Simulation summary

| crystal | system | method | remark | O K-edge onset energy (σ = 0.25 Mb) [eV] | normalized first moment of the O K-edge XAS spectrum over 528–548 eV [eV] | photon energy at the only peak of the oxygen K-edge X-ray absorption spectrum [eV] |
|---|---|---|---|---|---|---|
| amorphous InGaZnO4 of low density (5.53 g/cm³) | O atom (neighbours Ga at 1.85 Å (which has 4 O), Zn at 1.89 Å (4 O), In at 2.10 Å (5 O)), defect-free, quenched sample 3, 1 eV broadening, energy scale calibrated to ZnO's measured peak | r2SCAN with a full core hole | such values missed their lab check; a learned potential made the glass | 532.17 | 538.62 | 534.4 |